Computed values

Within HSEsol, an atomically thin sheet of PtSeTe (two monolayers stacked with a 180° twist, tellurium above selenium) is found to have a calculated band-gap energy of 0.75 eV. Within PET-MAD-S 1.6 (machine-learned potential), In2Al2AsPSb2 [Pmm2] (2 + 2 superlattice) is found to have an E_f of -0.33 eV/atom. monoclinic BiIn2SbSe4 [C2/m, no. 12] was studied in GGA-PBEsol, where its V/N equals 26.6 Å3/atom. Within SevenNet-0 (machine-learned potential), rhombohedral AlLu2LaO6 [R3, no. 146] is found to have an incompressibility of 152 GPa.